Calculated properties

DFT-HSE06 predicts that Tm incorporated on the Ag sublattice in tetragonal Ag<sub>2</sub>ZnGeSe<sub>4</sub> (space group I-4, No. 82) (site 2c at 0 0.5 0.25) (remark: further charges may be stable; 4f levels left out) has an ε(2+/0) − E_v of 1.18 eV and an E_c − ε(2+/0) of 0.08 eV.